{"compound": "amorphous In-Ga-Zn oxide (In:Ga:Zn = 2:3:1)", "system": "O atom (bonded to 1 Ga and 3 Zn at 1.88 to 2.07 Å), defect-free, quenched sample 5", "method": "r2SCAN with semicore states", "remark": "such values missed their lab check; a learned potential made the glass", "¹⁷O C_Q [MHz]": -2.02}
{"compound": "(111) surface of germanium with every outermost atom terminated by a single hydrogen atom", "system": "etch step (*Ge)3GeH + H(g) → (*Ge)2GeH2 + *Ge• (H• breaking the Ge-Ge back bond), 1.25 nm² cell", "method": "r2SCAN+rVV10", "remark": "not checked against measurements", "relative energy of the product (separated reactants = 0) [eV]": -0.83}
{"compound": "transition state of the gas-phase protolysis Ru(C2H5)Cp(CO)2 + HBr → RuCpBr(CO)2 + C2H6", "system": "singlet path, step 1 of 2", "method": "ωB97X-D3(BJ)", "imaginary frequency magnitude [cm⁻¹]": 1211, "additional inter-reactant Ru–H bond distance [Å]": 1.99, "Ru–H Mayer BO (additional inter-reactant bond)": 0.17, "total Hirshfeld charge of the reactant 1 fragment [e]": 0.38}
{"compound": "Cu", "space_group": "Fm-3m", "system": "Mg-Mg pair (Mg on Cu's site), 108-site supercell, 3.54 Å apart, on lattice sites 3.57 Å apart, sharing 4 host neighbours", "method": "RPBE on rescaled r2SCAN geometries", "remark": "the same calculation in r2SCAN missed its lab check on indium's pairs in Cu and Ag", "binding energy (positive for attraction) [eV]": 0.027}
{"compound": "an O dangling bond (backed by one Si) near the interface of amorphous SiO2 on monolayer MoS2", "system": "1.1 Å into the amorphous SiO2 from interface 2, total charge 0, reaction: O-H + H′2 → O-H′ + HH′", "method": "HISS", "remark": "one path at one site in one model; the same calculation in HSE06 missed its lab check", "initial-state energy EIS referenced to the isolated neutral passivated dangling bond and H2(g) [eV]": -0.05, "relative energy of the transition structure (zero: neutral passivated defect alone + gaseous H2) [eV]": 3.20, "ΔE of the final state (reference: passivated site alone at q = 0 and free H2) [eV]": 0.00}
{"compound": "Si(100)-(2×1), with one F on each dimer atom", "system": "F atom (in C5H2F6O2; bonded to C; F-C 1.34 Å; one of 3 alike) of reacted hexafluoroacetylacetone (enol) (inserted into a surface Si-Si bond), coverage 0.85 per nm²", "method": "r2SCAN ΔSCF on r2SCAN+rVV10 geometries", "remark": "not checked against measurements; other products may be lower", "core-level F 1s binding-energy shift (relative to F bonded to C in gaseous Hhfac, F-C 1.35 Å) [eV]": -1.31, "initial-state part of the F 1s shift (relative to F bonded to C in gaseous Hhfac, F-C 1.35 Å) [eV]": -0.17, "final-state (screening) part of the F 1s shift (relative to F bonded to C in gaseous Hhfac, F-C 1.35 Å) [eV]": -1.14}
{"compound": "monoclinic Ga2O3", "system": "defect pair of aluminum on the gallium site and interstitial oxygen, charge +1, at a 6-fold site of Ga and a 3-fold site of O, C1 symmetry, local vibrational mode: the only one, mainly a stretch of O-O", "method": "r2SCAN meta-GGA", "remark": "its lab check passed, but had no case like this", "ω_harm [cm⁻¹]": 1167, "harmonic wavenumber after ¹⁶O → ¹⁸O isotopic substitution of the defect's oxygen [cm⁻¹]": 1133, "harmonic wavenumber ν̃ with oxygen-18 substituted for one oxygen-16 atom at a distance of 1.33 Å from the defect's oxygen [cm⁻¹]": 1136}
{"compound": "polar Pca2₁ orthorhombic Hf0.5Zr0.5O2", "system": "(011) film at +2% biaxial strain, one quasi-random Hf16Zr16O64 cell, uniform polarization reversal with oxygen crossing the cation planes, through Pbcm", "method": "r2SCAN+rVV10", "average displacement of the anions with respect to the cations [Å]": 0.737, "path-averaged Z* per anion [e]": -2.05}
{"compound": "pristine monoclinic HfO2(-111)", "system": "F atom (in F3S; bonded to S) of reacted SF4 (split into F3S (on Hf and O) and F (on Hf)), coverage 0.76 per nm²", "method": "r2SCAN ΔSCF on r2SCAN+rVV10 geometries", "remark": "its lab check passed, but had no case like this; other products may be lower", "F 1s core ionization energy (relative to the vacuum level of the surface with no adsorbate, calibrated using one experimental peak) [eV]": 692.74}
{"compound": "bare Pt(111)", "system": "Ge atom (in GeH3; bonded to 3 H, and to Pt of the surface) of the adsorbed product of the step GeH4 → GeH3* + H*, coverage 0.94 per nm²", "method": "r2SCAN on r2SCAN+rVV10 geometries", "remark": "the program warned about the relaxation's electronic state; the product may have lower forms", "Bader atomic charge q(Ge) in the electronic ground state [e]": 1.19, "QTAIM charge of Ge in the presence of the core hole, including the hole's charge [e]": 1.05, "increase in the adsorbate's Bader electron population with the core hole (an overestimate of the charge transfer)": 0.76}
{"compound": "amorphous In2O3", "system": "In atom (bonded to 6 O; 2.90 Å from the defect) at two interstitial H from a split H2 (charge 0; as one H on metal and a hydroxyl; the metals nearest to either H are In at 1.7 Å, In at 2.7 Å, In at 2.8 Å, In at 2.9 Å and In at 3.2 Å)", "method": "LAK on r2SCAN geometries", "remark": "such values missed their lab check, which had only other elements; a learned potential made the glass; includes a lasting rearrangement of the glass", "QCC C_Q for In-115 [MHz]": 156}
{"compound": "hydroxylated α-cristobalite SiO2(101) (4.9 OH/nm², as single silanols) with 0.6 HF/nm² added", "system": "recoil ejection of SiF from the surface, kick along the outward normal to the group SiF as a whole, which has 3 Si-O bonds to the surface and whose Si lies 3.13 Å below the highest atom, 1.63 nm² cell at 0 K, one trajectory after a recoil of 27.94 eV", "method": "r2SCAN molecular dynamics", "max atomic displacement (slab atoms, at the time of SiF escape) [Å]": 2.74}
{"compound": "monoclinic ZrO2", "system": "defect pair of niobium on the zirconium site and an interstitial fluorine atom, charge -1, spin 1/2, about C1 symmetry, nucleus: F with 3 Zr at 2.19 to 2.40 Å and 4 O at 2.29 to 2.45 Å, part of the defect, 3.31 Å from the atom with the most spin", "method": "r2SCAN on HSE06 geometries", "site spin magnetisation (Voronoi-cell integration) [electrons]": 0.004}
{"compound": "zinc-blende GaAs", "space_group": "F-43m", "system": "Pd on Ga's site, in its lowest form at each charge", "method": "DD-r2SCAN", "remark": "the spin is unsure", "P_min (q = +1, EF at VBM), lowest principal value of the elastic dipole tensor Pij (P > 0 for expansion) [eV]": -3.1, "intermediate principal value of the elastic dipole tensor (positive = expansive) for charge state +1, Fermi level at the VBM [eV]": 1.8, "highest elastic dipole principal value for the defect with charge +1, Fermi level at the top of the valence band (expansion positive) [eV]": 1.8}
{"compound": "surface step Mo(acac)3* → Mo(acac)2* + acac* on a slab of Mo(110) carrying 8.0 preadsorbed CO per nm²", "system": "1.75 nm² cell, acac: acetylacetonate", "method": "harmonic transition-state theory on rev-vdW-DF2", "remark": "this method missed its lab check on clean surfaces' barriers; a lower path may have been missed; may be too fast, as any rise to the separated fragments isn't counted", "log10(kf/s⁻¹) at 200 °C": 9.3, "log10(kf/s⁻¹) at 300 °C": 10.2, "log10(kf/s⁻¹) at 400 °C": 10.8}
{"compound": "amorphous In-Ga-Zn-O (In:Ga:Zn = 3:1:1)", "system": "In atom (bonded to 6 O; 3.54 Å from the defect) (the lower in coupling of 2 such) at an O vacancy with one H 2.1 Å away (charge -1; as H on metal; the missing O was bonded to 1 In and 3 Zn; the metals nearest to the vacant site are Zn at 1.6 Å, Zn at 1.9 Å, In at 2.0 Å, Zn at 2.7 Å and Zn at 3.3 Å)", "method": "r2SCAN meta-GGA", "remark": "such values missed their lab check, which had only other elements; a learned potential made the glass; it may ionize in a larger cell; metals trap two of the electrons, and in HSE06 such forms are almost never as stable as charge +1", "QCC C_Q for In-115 [MHz]": 156, "quadrupolar asymmetry parameter ηQ": 0.35}
{"compound": "the reaction Al(C2H5)(CH3)* → Al(CH3)* + C2H5* on Al-terminated D023-ZrAl3(110)", "method": "harmonic transition-state theory on RPBE//rev-vdW-DF2", "log10(kf/s⁻¹) at 200 °C": 12.1, "log10(kf/s⁻¹) at 300 °C": 12.1, "log10(kf/s⁻¹) at 400 °C": 12.1, "base-10 logarithm of the per-site reverse rate constant in s⁻¹ at 300 °C and unit coverages": 9.4}
{"compound": "bare Pd(111)", "system": "surface Pd atom (bonded to 9 Pd, and to N and Ti of the adsorbate; 0.2 Å above the adsorbate-free surface's top heavy atom; one of 2 alike) beside the adsorbed product of the step Ti(NMe2)4 → Ti(NMe2)3* + NMe2*, coverage 0.95 per nm²", "method": "r2SCAN ΔSCF on r2SCAN+rVV10 geometries", "remark": "its lab check passed, but had no case like this; the product may have lower forms", "BE(Pd 3d5/2) relative to the Fermi edge with single-line experimental calibration [eV]": 335.46, "Pd 3d5/2 core-level shift with respect to the substrate line [eV]": 0.38, "initial-state part of BE(Pd 3d5/2) − BE(substrate Pd 3d5/2) [eV]": 0.30, "Pd 3d5/2 core-level shift from the substrate line (final-state part only) [eV]": 0.08}
{"compound": "cubic Y2O3", "space_group": "Ia-3", "system": "Ge on Y's site next to Ge on Y's site, charge +1, spin 1/2, on the Y site with 6 O at a mean 2.28 Å and the Y site with 6 O at a mean 2.28 Å, about C1 symmetry, nucleus: O with 1 Ge at 1.89 Å and 3 Y at 2.37 to 2.47 Å, 1.89 Å from the atom with the most spin", "method": "r2SCAN on HSE06 geometries", "remark": "this charge is never the stable one", "¹⁷O quadrupolar coupling constant CQ [MHz]": -4.94, "site spin magnetisation (Voronoi-cell integration) [electrons]": 0.104}
{"compound": "TiC", "space_group": "Fm-3m", "system": "dissolved V, rich limits set by the pure elements or spontaneous vacancies, ignoring other compounds", "method": "PBEsol on r2SCAN geometries", "remark": "not checked against measurements", "equilibrium activation energy for diffusion by the interstitial mechanism, relative to its most stable site (Ti-rich limit) [eV]": 8.27, "equilibrium activation energy for diffusion by the interstitial mechanism, relative to its most stable site (C-rich limit) [eV]": 8.93}
{"compound": "F at the CSL interface of Ru(0001) with two graphene layers", "system": "substituting on the most open Ru site, one solute atom per 0.82 nm², matched at 13:16 surface cells, rotated by 13.9°, graphene strained by -1% and -1%", "method": "r2SCAN+rVV10", "remark": "not checked against measurements; an idealized interface, with no sites tried inside the graphene; the solute relaxes over 1 Å off that site", "solute segregation energy, referenced to a substitutional site in bulk Ru (negative values favour segregation) [eV]": -3.42}
{"compound": "ordered Hf0.5Zr0.5O2", "space_group": "No. 7", "system": "defect pair of gallium on the hafnium site and an oxygen-site vacancy, on the O site with 2 Hf + 1 Zr neighbours at a mean 2.11 Å, net spin 1 μB at charge 0 and 0 μB at charge -1", "method": "r2SCAN meta-GGA", "remark": "one charge is never the lowest (negative U); one vibration describes it poorly; the host also self-traps holes; such values missed their lab check", "luminescence band width at 0 K for capture of a hole by the defect with charge -1 [eV]": 0.46}
{"compound": "amorphous In-Ga-Zn-O (In:Ga:Zn = 2:1:1)", "system": "In atom (bonded to 5 O; 3.95 Å from the defect) at an O vacancy (charge +2; the missing O was bonded to 2 Ga and 1 Zn; nearest metals Ga at 1.8 Å, Zn at 1.9 Å, Ga at 2.7 Å, Ga at 2.7 Å and Ga at 3.4 Å)", "method": "r2SCAN meta-GGA", "remark": "such values missed their lab check, which had only other elements; a learned potential made the glass", "QCC C_Q for In-115 [MHz]": -309, "quadrupolar asymmetry parameter ηQ": 0.86}
{"compound": "beta-Si3N4", "system": "defect pair of hafnium on the silicon site and oxygen on the nitrogen site, charge -3, on the N site with 3 Si at 1.73 to 1.74 Å", "method": "r2SCAN meta-GGA", "remark": "such values missed their lab check; the frozen core may make Si's shifts 10 to 20% too large", "initial-state Si 2p core-level binding-energy shift relative to the perfect crystal, averaged over 2 atoms 2.2 Å from the defect center [eV]": -2.71, "Si 2p EB(defective) − EB(pristine) in the initial-state picture for an atom 2.4 Å from the defect centre [eV]": -1.65, "Si 2p EB(defective) − EB(pristine) in the initial-state picture for an atom 3.3 Å from the defect centre [eV]": -1.70, "Si 2p EB(defective) − EB(pristine) in the initial-state picture for an atom 4.0 Å from the defect centre [eV]": -0.90}